First-principles data

Crystal & Space group & Case & Method & Remark & Result \\
\hline
cubic Y$_{2}$O$_{3}$ & - & fluorine substitutional on oxygen adjacent to a zirconium substitutional on yttrium, ground-state configuration in each charge state & DD-r2SCAN & not checked against measurements & relaxation volume (charge +1, Fermi level at the valence band top) -2.5 Å³; relaxation volume (charge +1, Fermi level at the conduction band bottom) 2.2 Å³ \\
4H-SiC & P63mc & B on C's site next to Be on Si's site, in its lowest form at each charge & DFT (r2SCAN) & not checked against measurements & relaxation volume (charge -1, Fermi level at the valence band top) 4.1 Å³; relaxation volume (charge -1, Fermi level at the conduction band bottom) 3.8 Å³; slope of the formation energy with tensile biaxial strain in the (001) plane (charge -1, Fermi level at the valence band top) -43 meV/%; slope of the formation energy with tensile strain under uniaxial stress along [100] (charge -1, Fermi level at the valence band top, minimum over orientations) -65 meV/%; slope of the formation energy with tensile strain under uniaxial stress along [100] (charge -1, Fermi level at the valence band top, maximum over orientations) 6 meV/% \\